## gaseous MoH(CO)4, name: tetracarbonylhydridomolybdenum
ωB97X-D3(BJ) results
widest angle at molybdenum between Mo–C and Mo–H bonds: 89 °

## gaseous MoH(CO)3, name: tricarbonylhydridomolybdenum
ωB97X-D3(BJ) results
widest angle at molybdenum between Mo–C and Mo–H bonds: 133 °